According to r²SCAN, Cu3Ni2Zn2 (P-1) has a shear modulus μ of 56.6 GPa, a Young's modulus (Y) of 152 GPa, a Poisson's ratio of 0.35, a density ρ of 9.00 g/cm³, a bulk modulus −V(∂P/∂V) of 164 GPa and an AU of 2.1.
According to r²SCAN, CaFe4Si4Zr (P4/mmm) has a shear modulus μ of 61.2 GPa, a Young's modulus (Y) of 158 GPa, a Poisson's ratio of 0.29, a density ρ of 5.17 g/cm³, a bulk modulus −V(∂P/∂V) of 124 GPa and an AU of 1.7.
At the r²SCAN level, CrFe2 (P-3m1) shows a shear modulus μ of 98.9 GPa, a Young's modulus (Y) of 253 GPa, a Poisson's ratio of 0.28, a density ρ of 7.91 g/cm³, a bulk modulus −V(∂P/∂V) of 191 GPa and an AU of 0.37.
At the r²SCAN level, Hf6RuSn2 (P-62m) shows a shear modulus μ of 58.8 GPa, a Young's modulus (Y) of 153 GPa, a Poisson's ratio of 0.30, a density ρ of 12.3 g/cm³, a bulk modulus −V(∂P/∂V) of 127 GPa and an AU of 0.61.